HSE06 predicts that NaGaI4 (space group I-4, No. 82) has a computed direct gap E_g^dir of 4.17 eV, a D_calc of 3.31 g cm⁻³ and a decomposition energy (negative if stable) of 16 meV per atom.